DFT results

compound; symmetry; functional; modulus of rigidity [GPa]; Young modulus [GPa]
tetragonal CaGeN; P4/nmm, #129; r2SCAN; 57; 140
tetragonal Mn₅Ga₂Si; I4/mmm, #139; r2SCAN; 85; 209